{"compound": "Ba5Ti4Ge(BO3)10", "space_group": "C2/c", "method": "r²SCAN+rVV10", "compression modulus [GPa]": 112}
{"compound": "MgV5O12", "space_group": "P1", "method": "hybrid DFT (HSE06)", "computed minimum vertical gap between the valence and conduction bands [eV]": 2.10, "ρ_calc [g/cm³]": 3.23, "decomposition energy (negative if stable) [meV atom⁻¹]": 34}
{"compound": "Ag2HfO3", "space_group": "P31m", "method": "DFT (r2SCAN)", "net magnetization [μB per atom]": 0.00}
{"compound": "BaCeN2", "space_group": "P6_3/mmc", "method": "DD-r²SCANH with spin-orbit coupling", "difference between the lowest direct and fundamental band gaps (E_dir − E_g) in DD-r2SCANH [eV]": 0.16}
{"compound": "HfMoO5", "space_group": "P2_1/c", "system": "spin-unpolarized", "method": "r²SCAN+rVV10", "enthalpy of formation [eV/atom]": -2.78}
{"compound": "NaCdAs", "space_group": "Pnma", "method": "r²SCAN+rVV10", "compression modulus [GPa]": 47}
{"compound": "SrZr2O5", "space_group": "P-3", "method": "DFT (r2SCAN)", "atomic volume [Å³ per atom]": 13.8}
{"compound": "Hf4FeSi", "space_group": "P4/mcc", "method": "DFT (r2SCAN)", "atomic volume [Å³ per atom]": 18.4}